Computed values

Calculations on Fe on Al's site in Al7BN8 (Cm) (an ordered alloy, on the 4b site with 4 N neighbours at a mean 1.90 Å) with r2SCAN yield a distance from the Fe atom to its nearest neighbour, N (charge +3) of 1.70 Å, a displacement of the Fe atom from the lattice site (charge +3) of 0.14 Å, a distance from the Fe atom to its nearest neighbour, N (charge +1) of 1.90 Å, a displacement of the Fe atom from the lattice site (charge +1) of 0.07 Å, a distance from the Fe atom to its nearest neighbour, N (charge 0) of 1.93 Å and a displacement of the Fe atom from the lattice site (charge 0) of 0.03 Å.